{"formula": "low-cristobalite SiO2(101) carrying 4.9 single silanol (≡Si–OH) sites per nm²", "case": "etch step (*O)2SiF2 + CH3F(g) → (*O)SiF3 + *OCH3 (CH3F breaking the Si-O back bond; once the site has reacted with 1 HF), 1.63 nm² cell", "xc": "HSE06-D3(BJ)//r2SCAN+rVV10 with a CCSD(T) cluster correction", "remark": "r2SCAN+rVV10 missed its lab check on barriers", "reaction barrier measured from the adsorbed initial state [eV]": 2.88, "barrier height relative to the separated reactants [eV]": 2.46, "activation energy of the reverse reaction [eV]": 2.72}
{"formula": "hydrogenated amorphous silicon carbonitride (SiCN:H) with 21% H (modelled as Si46N32C26H28)", "case": "one NO molecule", "xc": "rev-vdW-DF2 on r2SCAN+rVV10 geometries", "remark": "not checked against measurements; the glass is a bond-switching model; the search can miss sites where the gas takes an electron or reacts; for the intact gas, which may also react with the glass; in some cells the gas is partly an ion, which semilocal DFT favours, or another electronic state may be lower", "E_sol (most stable site, vs. free gas, < 0 if bound, median of 5 cells) [eV]": -0.36}
{"formula": "m-zirconia", "case": "substitutional ruthenium impurity at the zirconium site, net spin 1 μB at charge -1 and 0 μB at charge -2", "xc": "HISS", "remark": "such barriers missed their lab check, and real ones can be far lower", "ΔEb for electron capture, q = -1 (classical, from potential energy curves along the configuration coordinate) [eV]": 0.11, "Marcus barrier height for electron trapping at the defect with charge -1 [eV]": 0.09}
{"formula": "bare Pt(111) surface", "case": "one impact of a neutral 6.8 eV Xe atom, incident at 30° from the normal, on a line that passes 1.27 Å from Pt at the top and 1.59 Å from Pt at the top, slab at 0 K", "xc": "r2SCAN molecular dynamics", "remark": "not checked against measurements; one trajectory, not a mean", "N_broken (slab bonds, final)": 0.00}
{"formula": "Si(001)-2×1 with H termination", "case": "reaction GeCl2(g) + H* → GeHCl2* (insertion in a surface bond) at a surface Ge atom next to Si, 2.36 nm² cell", "xc": "r2SCAN+rVV10", "change in the supercell dipole moment along the outward surface normal from the pre-reaction surface to the TS [e Å]": -0.48, "Hirshfeld charge on the reacting H atom in the transition state [e]": -0.09, "change in the cell's outward dipole (with the products adsorbed, from the surface before the step) [e Å]": -0.39}
{"formula": "aqueous cleavage of the Si-O bond of Si(CH(CH3)2)(OH)2-OSiH3 (a cluster model of a low-k film or a silane's monolayer) by HF", "case": "3 further explicit waters, etchant at 1 mol/L, associative path", "xc": "LC-ωPBE-D3(BJ)/SMD//B3LYP-D4", "remark": "this method missed its lab check", "free energy of the pre-reaction complex with respect to the isolated reactants at 25 °C [kJ mol⁻¹]": 21.0, "ΔG‡(TS1) vs. separated reactants (Si–F formation + H transfer, 25 °C) [kJ mol⁻¹]": 70.5, "ΔG for forming the first intermediate, an adduct, from the separate reactants at 25 °C [kJ mol⁻¹]": 66.0, "Gibbs energy ΔG of the 2nd intermediate (addition complex) relative to the infinitely separated reactants at 25 °C [kJ mol⁻¹]": 52.5, "ΔG(separated reactants → Si-O cleavage TS3) at 25 °C [kJ mol⁻¹]": 56.9, "relative Gibbs energy of the post-reaction complex (25 °C, separated reactants as zero) [kJ mol⁻¹]": 17.5}
{"formula": "Ir(211) bearing an acac adlayer", "case": "1.09 nm² cell, acac: acetylacetonate", "xc": "rev-vdW-DF2", "remark": "a forced packing, past saturation", "electron work function at a surface coverage of 4.6 nm⁻² [eV]": 4.67, "q_Bader per adsorbate (average, 4.6 nm⁻²) [e]": -0.48}
{"formula": "low-density a-InGaZnO4 containing one V_O, ρ = 4.75 g cm⁻³", "case": "168-atom sample no. 1, Fermi level at the conduction band minimum, against ½O2", "xc": "HSE", "remark": "a learned potential made the glass; not checked against measurements", "min. E_f over sites (charge state +2) [eV]": 2.85, "min. E_f over sites (charge state 0) [eV]": 2.32}
{"formula": "a-In-Zn-O (cation ratio In:Zn = 2:1)", "case": "O atom (bonded to 2 In and 1 Zn; 3.16 Å from the defect) at an O vacancy holding one H (charge +1; as H on metal; the missing O was bonded to 3 In; nearest metals In at 1.8 Å, In at 2.1 Å, In at 3.5 Å, In at 3.6 Å and In at 3.6 Å)", "xc": "HSE06 on r2SCAN geometries", "remark": "such values missed their lab check; a learned potential made the glass; includes a lasting rearrangement of the glass", "NQCC C_Q for ¹⁷O [MHz]": 4.85}
{"formula": "the gas-phase dissociative electron attachment e⁻ + MoF5(NH2) → MoF4(NH2) + F⁻", "xc": "B2GP-PLYP-D3(BJ)//ωB97X-D3(BJ)", "remark": "not checked against measurements", "reaction threshold energy from thermochemistry at 0 K [eV]": -0.07}
{"formula": "breaking of the B-N bond in a cluster model of SiBN, B(OH)2-NHSiH3, on reaction with F⁻ in the aqueous phase", "case": "3 further explicit waters, etchant at 1 mol/L, associative path", "xc": "r2SCAN-D4/SMD//B3LYP-D4", "remark": "this method missed its lab check; the change with temperature is unreliable", "log10 k (Eyring, per bond, k in s⁻¹, 80 °C, 1 M etchant)": 2.5}
{"formula": "breaking of the Ge-Si bond in a cluster model of SiGe, Ge(SiH3)F2-SiH3, on reaction with HF in the aqueous phase", "case": "3 further explicit waters, etchant at 1 mol/L, direct path with no adduct", "xc": "r2SCAN-D4/SMD//B3LYP-D4", "remark": "this method missed its lab check; the change with temperature is unreliable; ωB97M-V's barriers for Ge and SiGe are far above those from measured etch rates", "log10 k (Eyring, per bond, k in s⁻¹, 80 °C, 1 M etchant)": -10.8}